When Co2Ni4Pt3 in C2/m is calculated with r2SCAN, the bulk modulus is 229 GPa. When CuHfTi in I4mm is calculated with AM05, the calculated band gap is 0.00 eV. We ran PET-OMat-S (machine-learned potential) on Mn_Sb (6-fold site) in Sb4Te7Y in P-3m1 (1/12 substitution) (remark: doubtful: it includes the strain energy of another functional's geometry) and found that its substitution energy is -0.15 eV. When Rb2MgCdF6 in Fm-3m is calculated with PBEsol, the mean electron mass is 0.51 m_e. We ran PBEsol on N_O (site 2 of 4) in CaGe2O7Ti in C2 (1/21 substitution) (remark: doubtful) and found that its calculated widest gap near the Fermi level is 1.638 eV. When Pt5Rh in Cmmm is calculated with HSE12, the density of states within about 0.2 eV of the Fermi level is 1.168 states/eV per atom. We ran LDA on a (10-10) slab of AsFe3 in P6_3/mmc (13.0 Å slab) and found that its density of states within about 0.2 eV of the Fermi level is 1.000 states/eV per atom, its spin polarisation near the Fermi level is -5.00 % and its largest spin moment on one atom is 2.326 μB. We ran HSE06 on a (110) slab of FeZn in P4/mmm (8.9 Å slab) (remark: doubtful: the cells may be in different spin or electronic states, so their differences needn't come from the stated change) and found that its density of states within about 0.2 eV of the Fermi level is 0.225 states/eV per atom, its spin polarisation near the Fermi level is -16.24 % and its largest spin moment on one atom is 3.103 μB. When neutral V_Sc (5-fold site) in As3PSc8Te3 in R-3m (periodic cell with 30 atoms) is calculated with vdW-DF3-opt1 (remark: doubtful: the average over energy may be far from the value at the Fermi level itself, and can even change the other way), the density of states within about 0.4 eV of the Fermi level is 0.572 states/eV per atom. We ran rVV10 on neutral V_Se (site 2 of 3) in Hf2Se3TaTe3 in P3m1 (periodic cell with 36 atoms) and found that its density of states within about 0.4 eV of the Fermi level is 0.504 states/eV per atom. When neutral S_W in a sheet of ordered W0.5Mo0.5S2 (periodic cell with 24 atoms) is calculated with SCAN+rVV10, the electron affinity is 5.33 eV. When Ag_Zn in ilmenite-type O3TiZn (1/8 substitution) is calculated with PBEsol, the net spin moment of the cell is 1 μB and the largest spin moment on one atom is 0.415 μB.